* uncharged aqueous species [NbO(C₃H₂O₄)(C₃H₃O₄)(H₂O)₂], distorted pentagonal bipyramidal, singlet, ligand bound by 4 carboxyl O, protonated at carboxyl O; ligand, in any protonation state: malonate: B3LYP-D4/C-PCM with no outer waters O-H bond length of the most positive H 0.973 Å, zero-point energy 458.1 kJ/mol, coordination number of Nb 7
* aqueous [Ti(C2H3O2)2(OH)3]⁻, distorted octahedral, singlet, ligand bound by 3 carboxyl O; ligand, in any protonation state: acetate: B3LYP-D4/C-PCM with no outer waters O-H bond length of the most positive H 0.969 Å, zero-point energy 365.9 kJ/mol, coordination number of Ti 6
* [Ru(C₂HO₄)(H₂O)₅]⁺ dissolved in water, octahedral, singlet, ligand bound by 1 carboxyl O, protonated at carboxyl O; ligand, in any protonation state: oxalate: B3LYP-D4/C-PCM with no outer waters O-H bond length of the most positive H 0.972 Å, zero-point energy 432.7 kJ/mol, coordination number of Ru 6
* aqueous [Ga(C8H4O4)(H2O)4]⁺, octahedral, singlet, ligand bound by 2 carboxyl O; ligand, in any protonation state: phthalate: B3LYP-D4/C-PCM with no outer waters O-H bond length of the most positive H 0.974 Å, zero-point energy 548.9 kJ/mol, coordination number of Ga 6
* aqueous [Ru(C2H4NO2)2(H2O)2], octahedral, singlet, ligand bound by 2 amine N and 2 carboxyl O; ligand, in any protonation state: glycinate: B3LYP-D4/C-PCM with no outer waters O-H bond length of the most positive H 0.970 Å, zero-point energy 504.3 kJ/mol, coordination number of Ru 6
* uncharged aqueous species [Mo(C₆H₆O₇)(OH)₂(H₂O)], distorted octahedral, triplet, ligand bound by 1 alcohol OH and 2 carboxyl O, protonated at carboxyl O and coordinated alcohol O; ligand, in any protonation state: citrate: B3LYP-D4/C-PCM with no outer waters O-H bond length of the most positive H 0.973 Å, zero-point energy 480.2 kJ/mol, coordination number of Mo 6